Simulation summary

compound	space group	case	method	remark	result
NaCo3O6	C2/m	(001) surface	RPBE	relaxed again to a volume 8% larger than its try's	OOH adsorption energy using the revised PBE functional of Hammer, Hansen and Nørskov 3.89 eV
Ni3Te4(100) surface	No. 12	-	RPBE	-	OOH adsorption energy using the revised PBE functional of Hammer, Hansen and Nørskov 4.38 eV
Pt6Cu5In	No. 12	slab: large	RPBE	+3.98 eV and +3.38 eV on other faces	OOH adsorption energy using the revised PBE functional of Hammer, Hansen and Nørskov 3.95 eV
CuPbAs(0001) surface	No. 187	-	RPBE	-	OOH adsorption energy using the revised PBE functional of Hammer, Hansen and Nørskov 3.42 eV
ThIr2Si2	P4/nmm	-	RPBE	+2.54 eV on another face	OOH adsorption energy using the revised PBE functional of Hammer, Hansen and Nørskov 2.34 eV
Lu2Ir3Si5	No. 72	-	RPBE	+2.82 eV on another face	OOH adsorption energy using the revised PBE functional of Hammer, Hansen and Nørskov 2.38 eV
La4Bi2Te	No. 122	-	RPBE	-	OOH adsorption energy using the revised PBE functional of Hammer, Hansen and Nørskov 1.56 eV; O adsorption energy minus OOH adsorption energy (RPBE) -4.60 eV
CaPd3Au2	No. 191	-	RPBE	+3.18 eV and +2.76 eV on other faces	OOH adsorption energy using the revised PBE functional of Hammer, Hansen and Nørskov 2.77 eV